Simulation summary

DD-r2SCAN gives a nearest-neighbor H$_{i}$–Ba$_{Hf}$ pair in monoclinic hafnia (N↑ − N↓ equivalent to 0 μB at q = +1 and 1 μB at q = 0) (remark: one charge is never the lowest (negative U); the host also self-traps holes; from an extrapolated curve; such barriers missed their lab check, and real ones can be far lower) a classical barrier for hole capture at charge state 0 (configuration-coordinate diagram) of 0.10 eV and an E$_b$ (Marcus), hole capture, q = 0 of 0.19 eV.

DD-r2SCAN gives Hg on Mg's site in MgO (Fm-3m) (net spin 2 μB at charge +2 and 1 μB at charge +1) (remark: such barriers missed their lab check, and real ones can be far lower) a classical barrier for hole capture at charge state +1 (configuration-coordinate diagram) of 0.04 eV and an E$_b$ (Marcus), hole capture, q = +1 of 0.02 eV.

HSE gives Rh on Ge's site in rutile GeO2 (P42/mnm) (net spin 2 μB at charge +1 and 1 μB at charge 0) (remark: such barriers missed their lab check, and real ones can be far lower) an electron capture barrier E$_b$ (classical, CCD, initial charge state q = +1) of 1.96 eV, an activation barrier for capture of an electron at charge +1, Marcus model of 2.11 eV, a classical barrier for hole capture at charge state 0 (configuration-coordinate diagram) of 0.00 eV and an E$_b$ (Marcus), hole capture, q = 0 of 0.00 eV.

HISS predicts that V$_{Zr}$ in ZrSiO$_4$ (zirconium silicate) (No. 141) (N↑ − N↓ equivalent to 1 μB at q = -1 and 0 μB at q = -2) (remark: one charge is never the lowest (negative U); such barriers missed their lab check, and real ones can be far lower) has an electron capture barrier E$_b$ (classical, CCD, initial charge state q = -1) of 2.22 eV, an activation barrier for capture of an electron at charge -1, Marcus model of 1.98 eV and an E$_b$ (Marcus), hole capture, q = -2 of 0.04 eV.

r²SCAN gives a pair made of the vanadium interstitial and Au on a lattice site in diamond cubic silicon (No. 227) (N↑ − N↓ equivalent to 2 μB at q = +2 and 1 μB at q = +1) (remark: may be a broken-symmetry spin state; one charge would lose its carrier to a band; such barriers missed their lab check, and real ones can be far lower) a classical barrier for hole capture at charge state +1 (configuration-coordinate diagram) of 0.07 eV and an E$_b$ (Marcus), hole capture, q = +1 of 0.07 eV.

HISS predicts that Ag$_{Zr}$ in monoclinic zirconium dioxide (No. 14) (N↑ − N↓ equivalent to 1 μB at q = 0 and 0 μB at q = -1) (remark: one charge is never the lowest (negative U); the same atoms are lower as another defect; such barriers missed their lab check, and real ones can be far lower) has an electron capture barrier E$_b$ (classical, CCD, initial charge state q = 0) of 1.61 eV and an activation barrier for capture of an electron at charge 0, Marcus model of 1.45 eV.

r²SCAN predicts that S on O's site in HfZrO4 (Pc) (on the O site with 2 Hf + 2 Zr neighbours at a mean 2.19 Å, net spin 0 μB at charge +6 and 1 μB at charge +5) (remark: it has rearranged away from the named sites; one charge is never the lowest (negative U); an unsure charge correction; the carrier changes its orbital on the way; a lower structure may be missing; the host also self-traps holes; such barriers missed their lab check, and real ones can be far lower) has a classical barrier for hole capture at charge state +5 (configuration-coordinate diagram) of 0.00 eV and an E$_b$ (Marcus), hole capture, q = +5 of 0.01 eV.

HSE predicts that Al on Ge's site next to In on Ge's site in diamond-cubic Ge (Fd-3m) (net spin 0 μB at charge 0 and 1 μB at charge -1) (remark: the pair isn't bound at some charges; the carrier changes its orbital on the way; from an extrapolated curve; such barriers missed their lab check, and real ones can be far lower) has an electron capture barrier E$_b$ (classical, CCD, initial charge state q = 0) of 0.27 eV and a classical barrier for hole capture at charge state -1 (configuration-coordinate diagram) of 0.00 eV.

HISS predicts that Te$_{O}$ in cubic indium(III) oxide (N↑ − N↓ equivalent to 1 μB at q = +5 and 0 μB at q = +4) (remark: one charge is never the lowest (negative U); it has rearranged away from the named sites; an unsure charge correction; from an extrapolated curve; such barriers missed their lab check, and real ones can be far lower) has an electron capture barrier E$_b$ (classical, CCD, initial charge state q = +5) of 0.58 eV.

HSE predicts that As on Ga's site in zinc-blende GaP (F-43m) (net spin 0 μB at charge 0 and 1 μB at charge -1) (remark: the carrier changes its orbital on the way; from an extrapolated curve; such barriers missed their lab check, and real ones can be far lower) has an electron capture barrier E$_b$ (classical, CCD, initial charge state q = 0) of 0.08 eV and an activation barrier for capture of an electron at charge 0, Marcus model of 0.09 eV.

DD-r2SCAN gives Bi$_{Y}$ in cubic yttria (No. 206) (Y site, CN = 6 (O), d$_{avg}$ = 2.28 Å, M = 1 μB (q = -1), 0 μB (q = -2), metastable at q = -2) (remark: one charge is never the lowest (negative U); such barriers missed their lab check, and real ones can be far lower) an electron capture barrier E$_b$ (classical, CCD, initial charge state q = -1) of 0.00 eV and an activation barrier for capture of an electron at charge -1, Marcus model of 0.00 eV.

HSE gives a nearest-neighbor V$_{O}$–V$_{O}$ pair in α-aluminum oxide (No. 167) (N↑ − N↓ equivalent to 1 μB at q = -1 and 0 μB at q = -2) (remark: such barriers missed their lab check, and real ones can be far lower) an electron capture barrier E$_b$ (classical, CCD, initial charge state q = -1) of 0.05 eV and an activation barrier for capture of an electron at charge -1, Marcus model of 0.05 eV.

HSE predicts that Al$_{Ti}$ in rutile titanium dioxide (No. 136) (N↑ − N↓ equivalent to 2 μB at q = +1 and 1 μB at q = 0) (remark: the carrier changes its orbital on the way; depends on the cell's size; from an extrapolated curve; such barriers missed their lab check, and real ones can be far lower) has an electron capture barrier E$_b$ (classical, CCD, initial charge state q = +1) of 0.59 eV and an activation barrier for capture of an electron at charge +1, Marcus model of 0.61 eV.

HSE predicts that Mg$_{Cu}$ in cuprite (copper(I) oxide) (N↑ − N↓ equivalent to 0 μB at q = +1 and 1 μB at q = 0) (remark: it has rearranged away from the named sites; from an extrapolated curve; such barriers missed their lab check, and real ones can be far lower) has an electron capture barrier E$_b$ (classical, CCD, initial charge state q = +1) of 0.40 eV.

HISS predicts that N$_{O}$ in rutile tin dioxide (No. 136) (N↑ − N↓ equivalent to 2 μB at q = +1 and 1 μB at q = 0) (remark: one charge is never the lowest (negative U); such barriers missed their lab check, and real ones can be far lower) has an electron capture barrier E$_b$ (classical, CCD, initial charge state q = +1) of 0.29 eV, an activation barrier for capture of an electron at charge +1, Marcus model of 0.51 eV, a classical barrier for hole capture at charge state 0 (configuration-coordinate diagram) of 0.02 eV and an E$_b$ (Marcus), hole capture, q = 0 of 0.04 eV.

HSE predicts that a nearest-neighbor V$_{Ga}$–Zn$_{Ga}$ pair in wurtzite gallium nitride (No. 186) (N↑ − N↓ equivalent to 1 μB at q = +1 and 0 μB at q = 0) (remark: the same atoms are lower as another defect; such barriers missed their lab check, and real ones can be far lower) has an electron capture barrier E$_b$ (classical, CCD, initial charge state q = +1) of 0.75 eV, an activation barrier for capture of an electron at charge +1, Marcus model of 0.92 eV and an E$_b$ (Marcus), hole capture, q = 0 of 0.10 eV.